With r²SCAN shifted to the HSE06 gap, we obtain for Ba3PtAl10O20 [C2/m] a refractive index n (λ → ∞) of 1.75, an ε∞ of 3.05, a RI at 589 nm of 1.77, a Δn(λ → ∞) of 0.038, a Δn(589 nm) of 0.042 and an Abbe coefficient of 51.